1. cubic Sc2O3 (Ia-3), vacancy of Sc, on the Sc site with 6 O neighbours at a mean 2.12 Å, net spin 1 μB at charge +2 and 0 μB at charge +1: HSE06 (remark: the same atoms are lower as another defect; the spin is unsure; may be a broken-symmetry spin state; such values missed their lab check) Franck–Condon shift dFC in charge state +2, from the geometry of charge state +1 1.06 eV, Huang–Rhys factor in charge state +2, starting from the geometry of charge state +1 22, effective phonon frequency ħΩ for charge state +2 in the +2/+1 configuration coordinate diagram 42 meV, Franck–Condon shift dFC in charge state +1, from the geometry of charge state +2 1.29 eV, Huang–Rhys factor in charge state +1, starting from the geometry of charge state +2 24, effective phonon frequency ħΩ for charge state +1 in the +2/+1 configuration coordinate diagram 48 meV
2. CH3O adsorbed on Ru(10-15) precovered with 1.2 chd per nm², 1.69 nm² cell, chd: 1,3-cyclohexadiene: rev-vdW-DF2 shortest O–Ru bond length between adsorbate and surface 2.06 Å, C–H bond distance in the adsorbate 1.10 Å, C–O bond distance in the adsorbate 1.43 Å
3. amorphous In-Zn-O with In:Zn = 1:1, Zn atom (with a share of the trapped electrons; neighbours O at 1.98, 2.01 and 2.03 Å; nearest metal In at 2.61 Å; 2.52 Å from the defect) at interstitial H (charge -1; as a hydroxyl; nearest metals Zn at 2.3 Å, In at 2.5 Å, Zn at 2.5 Å, Zn at 2.7 Å and In at 3.0 Å): LAK ΔSCF on r²SCAN geometries (remark: not checked against measurements; a learned potential made the glass; it may ionize in a larger cell; metals trap two of the electrons, and in HSE06 such forms are almost never as stable as charge +1; includes a lasting rearrangement of the glass; without the cell's charged background, about 0.2 eV higher per unit of positive charge) ΔBE(Zn 2p) relative to the Zn mean in the defect-free film -0.30 eV
4. the aqueous reaction S(O)2(OH)(OOH) + SiF(OH)2(CH2SiH3) → H2SO4 + SiF(OH)2(OCH2SiH3), undissociated molecules at 1 mol/L in pure water, no explicit solvent: ωB97M-V/C-PCM//B3LYP-D4 (remark: checked against only a few measurements) Gibbs free energy change for the reaction at 25 °C -321.9 kJ/mol
5. Cu (No. 225), brittle cleavage along a (111) sheet of In solutes occupying Cu lattice sites, indium sheet concentration 9.04/nm², equivalent to 1 in every 2 primitive planar cells, neutral supercell, split at an interlayer distance of 2.06 Å: r²SCAN+rVV10 on r²SCAN geometries (remark: the same calculation in r2SCAN missed its lab check) change in relaxed work of separation per In atom (bulk-to-surface segregation energy, negative if embrittling) -1.24 eV, change in relaxed work of separation ΔW_sep/W_sep,0 relative to the pure crystal -48.1 %
6. In2O3 (amorphous), In atom (with a share of the trapped electrons; neighbours O at 2.05, 2.13 and 2.23 Å; nearest metal In at 3.00 Å; 4.37 Å from the defect) at interstitial H (charge -1; as a hydroxyl; nearest metals In at 2.3 Å, In at 2.6 Å, In at 2.7 Å, In at 2.9 Å and In at 3.0 Å): HSE06 ΔSCF on r²SCAN geometries (remark: not checked against measurements; a learned potential made the glass; metals trap two of the electrons, and in HSE06 such forms are almost never as stable as charge +1; includes a lasting rearrangement of the glass; without the cell's charged background, about 0.2 eV higher per unit of positive charge) ΔBE(In 3d) relative to the In mean in the defect-free film 0.16 eV
7. hydroxylated wurtzite ZnO(10-10), with 3.0 terminal OH, 3.0 bridging OH and 3.0 H2O per nm², reaction O-H* + Zr(NMe2)4 → O-Zr(NMe2)3* + HNMe2 (first ligand exchange), 1.34 nm² cell: r²SCAN+rVV10 (remark: this method missed its lab check on barriers; a barrierless path may exist; a higher saddle may lie on the way; a lower path may exist; the saddle covers only a later part of the step) activation barrier relative to the start of the reaction pathway 0.19 eV, transition state energy with respect to the isolated reactants -1.49 eV, overall reaction barrier, maximum energy rise from any state to a subsequent state, including product desorption 0.24 eV
8. clean GaN(10-10), reaction NH3(g) → NH2* + H* (dissociative adsorption; NH2 goes to the In atom and H to the N atom) at two bonded surface atoms (bare In and bare N), 1.32 nm² cell: transition-state theory on RPBE//r²SCAN+rVV10 (remark: r2SCAN+rVV10 missed its lab check on barriers) log10 of the rate coefficient in s⁻¹ for crossing the barrier out of the adsorbed state at 700 °C 9.6, log10 of the rate coefficient in s⁻¹ for crossing the barrier out of the adsorbed state at 900 °C 10.2, log10 of the rate coefficient in s⁻¹ for crossing the barrier out of the adsorbed state at 1100 °C 10.7